A Cl atom (bonded to Al of the surface; one of 2 alike) of the adsorbed product of the step SiH2Cl* → SiH2* + Cl* (earlier: SiH2Cl2 dissociates at its bond to Cl) on bare Al(111) (coverage 0.91 per nm²) was studied in RPBE ΔSCF on r²SCAN+rVV10 geometries (remark: not checked against measurements; the product may have lower forms), where its ΔBE(Cl 2p3/2) vs. Cl bonded to Si in SiH2Cl2(g) (adsorbate-free surface work function Φ added) equals -4.31 eV.